Computed values

formula & functional & remark & log10 of an upper bound on the high-pressure rate constant in s⁻¹ (200 °C) & log10 of an upper bound on the high-pressure rate constant in s⁻¹ (300 °C) & log10 of an upper bound on the high-pressure rate constant in s⁻¹ (400 °C) \\
\hline
gas-phase reaction GeH2(NHMe2) → GeH2 + HNMe2 & a collision-limit estimate on PBE0-D3(BJ) & not checked against measurements & 4.2 & 6.5 & 8.1 \\